PBEsol predicts that ZnVF6 in P312 has a calculated energy band gap of 0.0 eV. DD-PBE0 gives rhombohedral BaSrSbCl in R3m a calculated energy band gap of 1.7 eV. revM11 predicts that rhombohedral PtCdF₆ in R3̄ has a calculated energy band gap of 10.5 eV. HSE06 gives monoclinic Sr₆Te₃S₂Se in C2 a calculated energy band gap of 2.6 eV. DD-RSH-CAM gives NaMgBN2 in I-4m2 a calculated energy band gap of 4.7 eV. M08-SO gives cubic NbRhSi in F4̄3m a calculated energy band gap of 3.5 eV. r2SCAN+rVV10 gives monoclinic arsenic triselenide in C2/m (+1.5% uniaxial strain along [100]) a calculated energy band gap of 0.8 eV. In experiments on unstrained As2Se3 (amorphous), the optical gap is 1.8 eV (approximate). PBEsol predicts that triclinic CuAgZnSiSTe₃ in P1 (-1.6% biaxial strain in the (001) plane) has a calculated energy band gap of 0.3 eV. SG4 gives hexagonal BaMgCd in P6̄m2 (on the lattice of BaMgAg) a calculated energy band gap of 0.0 eV. evGW0@r2SCAN gives trigonal InGa₂AlP₄ in P3m1 a calculated energy band gap of 2.2 eV. HISS predicts that orthorhombic ZrSc in Pbcm (2 + 2 superlattice) has a calculated energy band gap of 0.0 eV. HSE06 predicts that tetragonal perovskite barium metaplumbate has a calculated energy band gap of 0.4 eV.